DFT results

Calculations on CdI2-type silicon disulfide with r2SCAN+D3(BJ) yield a strong-absorption edge at α = 10 × 10⁴ cm⁻¹ of 4.096 eV, a R(589 nm) of 22.74 %, a refractive index at 589 nm of 2.823, an extinction coefficient at 589 nm of 0.000, a refractive index at 193 nm of 3.587 and an extinction coefficient at 193 nm of 1.898.
Calculations on LaLu2TaO7 in Cmcm, #63 with PBEsol yield a strong-absorption edge at α = 10 × 10⁴ cm⁻¹ of 4.208 eV, a R(589 nm) of 15.90 %, a refractive index at 589 nm of 2.326, an extinction coefficient at 589 nm of 0.000 and a refractive index at 193 nm of 2.240.
With r²SCAN, we obtain for Ga3Al2P4Sb in R3m, #160 a strong-absorption edge at α = 10 × 10⁴ cm⁻¹ of 2.613 eV, a R(589 nm) of 32.00 %, a refractive index at 589 nm of 3.602, an extinction coefficient at 589 nm of 0.092, a refractive index at 193 nm of 1.486 and an extinction coefficient at 193 nm of 2.777.
Calculations on BeHg3TeS3 in Amm2, #38 with r²SCAN yield a strong-absorption edge at α = 10 × 10⁴ cm⁻¹ of 2.053 eV, a R(589 nm) of 28.66 %, a refractive index at 589 nm of 3.214, an extinction coefficient at 589 nm of 0.512, a refractive index at 193 nm of 2.102 and an extinction coefficient at 193 nm of 1.516.
With rVV10, we obtain for C6H4N2S4 in P21/c a strong-absorption edge at α = 10 × 10⁴ cm⁻¹ of 0.372 eV, a R(589 nm) of 20.62 %, a refractive index at 589 nm of 1.609, an extinction coefficient at 589 nm of 1.141, a refractive index at 193 nm of 1.487 and an extinction coefficient at 193 nm of 0.492.
Calculations on Pb2SnHf3O9 in Cmmm, #65 (constrained to the Pb2SnTi3O9 lattice) with r²SCAN yield a strong-absorption edge at α = 10 × 10⁴ cm⁻¹ of 3.628 eV, a R(589 nm) of 20.55 %, a refractive index at 589 nm of 2.658, an extinction coefficient at 589 nm of 0.000, a refractive index at 193 nm of 2.542 and an extinction coefficient at 193 nm of 1.446.
Calculations on La2MoO6 in I-42m (at 12 GPa) with PBEsol yield a strong-absorption edge at α = 10 × 10⁴ cm⁻¹ of 4.096 eV, a R(589 nm) of 16.17 %, a refractive index at 589 nm of 2.345, an extinction coefficient at 589 nm of 0.000, a refractive index at 193 nm of 2.385 and an extinction coefficient at 193 nm of 1.458.
Calculations on H4NiO2F2 in C2/m, #12 with rev-vdW-DF2 yield a strong-absorption edge at α = 10 × 10⁴ cm⁻¹ of 4.879 eV, a R(589 nm) of 6.805 %, a refractive index at 589 nm of 1.700, an extinction coefficient at 589 nm of 0.080, a refractive index at 193 nm of 1.440 and an extinction coefficient at 193 nm of 0.410.